Computed values

Within HSE06 hybrid DFT, a neutral Ir vacancy in IrCuIn4 [P4/mmm] (24-atom cell) is found to have a density of electronic states g(E) within roughly 0.4 eV on either side of the Fermi level of 0.380 states/eV per atom.